orthorhombic Pd1 Ta4 [Fmmm] | DFT-r2SCAN | crystal elongation from the Wulff construction 1.03 | particle flatness (Wulff model) 1.19 | area fraction of the dominant facet family in the Wulff shape 33.5 % | Wulff-shape surface energy Σγ_hkl A_hkl/ΣA_hkl 2.39 J/m^2 | ΔEf (5 nm particle) 0.210 eV atom⁻¹ | sphericity Ψ of the equilibrium particle shape 0.94
monoclinic Hf2 N3 Y2 [C2/m] | DFT-r2SCAN | crystal elongation from the Wulff construction 1.21 | particle flatness (Wulff model) 1.01 | area fraction of the dominant facet family in the Wulff shape 68 % | Wulff-shape surface energy Σγ_hkl A_hkl/ΣA_hkl 1.447 J/m^2 | ΔEf (5 nm particle) -1.472 eV atom⁻¹ | sphericity Ψ of the equilibrium particle shape 0.83